Simulation summary

Within r²SCANh, Ba3BeN2O [P4/mmm] is found to have a V/N of 20.6 A^3/atom.

Within DFT-PBEsol, monoclinic CaLaPdZn2 [C2] is found to have a V/N of 21.7 A^3/atom.

Within PET-MAD-S 1.6 (machine-learned potential), tetragonal AgAu5Sn2 [I4/mmm] is found to have a V/N of 19.2 A^3/atom.

Within MACE-MPA-0 (machine-learned potential), orthorhombic BaIn2S2Se2 [Cccm] is found to have a V/N of 31.1 A^3/atom.